First-principles data

r²SCAN+SOC predicts that Hf6Zr2C4N (C2/m) (remark: doubtful: it includes the strain energy of another functional's geometry) has an energy relative to the composition-weighted average of Hf8C4N and Zr8C4N in their R-3m forms of -0.769 meV per atom.